ωB97M(2)//PBE0-D3(BJ) run on gas-phase reaction Al(N(CH3)2)2(iPr-amd) → AlH(N(CH3)2)(iPr-amd) + CH3NCH2, iPr-amd: N,N'-diisopropylacetamidinate (remark: the same calculation in ωB97M-V missed its lab check on main-group barriers) finished: transition-state enthalpy relative to reactants at 298 K, one step = 219.8 kJ mol⁻¹
PBE0-D3(BJ) run on the gas-phase reaction Ti(OiPr)4 + SiH4 → TiH(OiPr)3 + SiH3(OiPr) (remark: not checked against measurements; the saddle lies below the separated products; a lower saddle may have been missed) finished: H_TS − ΣH(separated reactants) at 298 K, one step = 49.7 kJ mol⁻¹, activation entropy at 298 K and 1 bar for a single step, relative to separated reactants = -162 J/(mol K)
PBE0-D3(BJ) run on gas-phase reaction SiCl3(NiPr2) → SiHCl3 + iPrN=CMe2 (remark: not checked against measurements) finished: H_TS − H_reactants at 298 K, single step = 262.2 kJ mol⁻¹, ΔS‡ (298 K, 1 bar), one step = -5 J/(mol K)
CCSD(T)//PBE0-D3(BJ) run on gas-phase reaction B(NEt2)3 → B(NHEt)(NEt2)2 + C2H4 (remark: not checked against measurements) finished: H_TS − H_reactants at 298 K, single step = 293.1 kJ mol⁻¹
ωB97M-V//ωB97X-D3(BJ) run on oxidative addition of HI to Ir(acac)(CO)₂ to form IrH(acac)I(CO)₂ in the gas phase, acac: acetylacetonate (remark: this method missed its lab check on activation energies) finished: activation enthalpy ΔH‡ at 298 K for the singlet pathway from isolated reactants = 28.6 kJ mol⁻¹
PBE0-D3(BJ)//ωB97M-V run on the gas-phase reaction Cu(OiPr) → Cu(OH) + propene (remark: not checked against measurements) finished: H_TS − H_reactants at 298 K, single step = 211.5 kJ mol⁻¹
r2SCAN-D4//PBE0-D3(BJ) run on the gas-phase reaction MoCpH(CO)3 + NH3 → MoCp(NH2)(CO)3 + H2 (remark: not checked against measurements; the barrier from the reactants' complex may be much higher) finished: H_TS − ΣH(separated reactants) at 298 K, one step = 260.8 kJ mol⁻¹
ωB97M-V//PBE0-D3(BJ) run on gas-phase reaction GaMe2Cl + HF → GaMe2F + HCl (remark: not checked against measurements; the saddle lies below the separated products; the reactants first form a complex; the barrier from the reactants' complex may be much higher) finished: H_TS − ΣH(separated reactants) at 298 K, one step = -5.4 kJ mol⁻¹, single-step Gibbs energy of the transition state relative to separated reactants at 298 K and 1 bar = 36 kJ mol⁻¹, single-step Gibbs energy of the transition state relative to separated reactants at 500 K and 1 bar = 66 kJ mol⁻¹, single-step Gibbs energy of the transition state relative to separated reactants at 700 K and 1 bar = 95 kJ mol⁻¹
PBE0-D3(BJ) run on gas-phase reaction SiI4 + HF → SiFI3 + HI (remark: not checked against measurements; the barrier from the reactants' complex may be much higher) finished: H_TS − ΣH(separated reactants) at 298 K, one step = 118.7 kJ mol⁻¹, activation entropy at 298 K and 1 bar for a single step, relative to separated reactants = -120 J/(mol K)
PBE0-D3(BJ) run on gas-phase reaction MoCpEt(CO)3 + SiH4 → MoCpH(CO)3 + SiH3Et (remark: not checked against measurements; oxidative addition wasn't searched) finished: H_TS − ΣH(separated reactants) at 298 K, one step = 257.7 kJ mol⁻¹, activation entropy at 298 K and 1 bar for a single step, relative to separated reactants = -141 J/(mol K)
r2SCAN-D4//PBE0-D3(BJ) run on gas-phase reaction MoO2(iPr-amd)2 + NH3 → MoO2(NH2)(iPr-amd) + HiPr-amd, iPr-amd: N,N'-diisopropylacetamidinato (remark: not checked against measurements; the barrier from the reactants' complex may be much higher) finished: H_TS − ΣH(separated reactants) at 298 K, one step = 53.9 kJ mol⁻¹
r2SCAN-D4//PBE0-D3(BJ) run on the gas-phase reaction TiI4 + H2O → TiI3(OH) + HI (remark: not checked against measurements; the barrier from the reactants' complex may be much higher) finished: H_TS − ΣH(separated reactants) at 298 K, one step = 31.7 kJ mol⁻¹